DFT results

HSE06 predicts that a neutral O vacancy (next to 1 Cd, 1 Mg and 2 Sn) in Mg3CdSn2O8 (space group Imm2) (28-atom cell) has a mean radial shift ⟨Δr⟩ of the defect's first neighbours (negative if inward) of -0.099 Å and a maximum host-atom displacement of 0.438 Å. r²SCAN gives a neutral S vacancy in MgZnSSe (space group P63mc) (32-atom cell) a mean radial shift ⟨Δr⟩ of the defect's first neighbours (negative if inward) of -0.258 Å and a maximum host-atom displacement of 0.667 Å. r²SCAN gives a neutral indium-on-copper antisite defect in Y₃Cu₂In₃ intermetallic (space group P31m, no. 157) (24-atom cell) a mean radial shift ⟨Δr⟩ of the defect's first neighbours (negative if inward) of 0.104 Å and a maximum host-atom displacement of 0.144 Å. r²SCAN predicts that a neutral vacant phosphorus site (9-fold site) in cesium rubidium silver phosphide Cs₃RbAg₂P₂ (space group Pm, no. 6) (32-atom cell) has a mean radial shift ⟨Δr⟩ of the defect's first neighbours (negative if inward) of -0.049 Å and a maximum host-atom displacement of 0.262 Å.